Computed values

MACE-MPA-0 (machine-learned potential) gives Al2Nb4BC (P312) a second-order elastic constant C44 of 102.0 GPa, a polycrystalline Poisson's ratio ν (Hill average) of 0.268, a polycrystalline P-wave velocity of 6.473 km/s, a v_t (polycrystal) of 3.646 km/s and an elastic Debye temperature θ_D of 488.8 K.
PET-OMat-S (machine-learned potential) gives LuScS2 (P-3m1) a second-order elastic constant C44 of 78.73 GPa, a polycrystalline Poisson's ratio ν (Hill average) of 0.276, a polycrystalline P-wave velocity of 5.206 km/s, a v_t (polycrystal) of 2.894 km/s and an elastic Debye temperature θ_D of 360.7 K.
SevenNet-l3i5 (machine-learned potential) gives Al2MgSiO6 (R3) a second-order elastic constant C44 of 116.3 GPa, a polycrystalline Poisson's ratio ν (Hill average) of 0.250, a polycrystalline P-wave velocity of 10.08 km/s, a v_t (polycrystal) of 5.820 km/s and an elastic Debye temperature θ_D of 929.4 K.
MACE-MPA-0 (machine-learned potential) gives cobalt nickel indium antimonide (CoNi2InSb) (P-6m2) a second-order elastic constant C44 of 58.60 GPa, a polycrystalline Poisson's ratio ν (Hill average) of 0.315, a polycrystalline P-wave velocity of 4.784 km/s, a v_t (polycrystal) of 2.489 km/s and an elastic Debye temperature θ_D of 331.7 K.
MACE-MPA-0 (machine-learned potential) predicts that W2N (P-31m) (on the lattice of Cr2N) has a second-order elastic constant C44 of 268.0 GPa, a polycrystalline Poisson's ratio ν (Hill average) of 0.393, a polycrystalline P-wave velocity of 7.175 km/s, a v_t (polycrystal) of 3.012 km/s and an elastic Debye temperature θ_D of 481.5 K.
SevenNet-l3i5 (machine-learned potential) predicts that tantalum nickel phosphide (TaNi2P2) (P-3m1) has a second-order elastic constant C44 of 72.59 GPa, a polycrystalline Poisson's ratio ν (Hill average) of 0.385, a polycrystalline P-wave velocity of 5.213 km/s, a v_t (polycrystal) of 2.251 km/s and an elastic Debye temperature θ_D of 316.5 K.
MACE-MPA-0 (machine-learned potential) gives dysprosium silver selenide (DyAgSe2) (R-3m) a second-order elastic constant C44 of 4.44 GPa and a polycrystalline Poisson's ratio ν (Hill average) of 0.386.
MACE-MPA-0 (machine-learned potential) gives Co5Ir (P4/mmm) a second-order elastic constant C44 of 149.5 GPa, a polycrystalline Poisson's ratio ν (Hill average) of 0.279, a polycrystalline P-wave velocity of 5.679 km/s, a v_t (polycrystal) of 3.146 km/s and an elastic Debye temperature θ_D of 460.2 K.